Calculated properties

Task: estimate the B3LYP-D4/C-PCM with 12 explicit outer waters result for CeF5(H2O)2⁻ (aq) (pentagonal-bipyramidal geometry, singlet state).
Answer: mean bond length from Ce to F 2.187 Å, mean bond length from Ce to water 2.542 Å, number of hydrogen bonds donated to the outer waters 4 and number of hydrogen bonds accepted from the outer waters 8

Q: What does B3LYP-D4/C-PCM with 12 explicit outer waters give for aqueous [CeF4(H2O)4]⁻ (dodecahedral, doublet)?
A: The mean bond length from Ce to F is 2.352 Å, the mean bond length from Ce to water is 2.742 Å, the number of hydrogen bonds donated to the outer waters is 8 and the number of hydrogen bonds accepted from the outer waters is 11.